When a Mg–Si defect pair (Mg_Ga–Si_Ga) in GaN (gallium nitride) (q = 0, point group C1) is calculated with PBEsol at r2SCAN's lattice, the interatomic distance d_Si–N from the defect Si, averaged over 4 adjacent N atoms is 1.785 Å.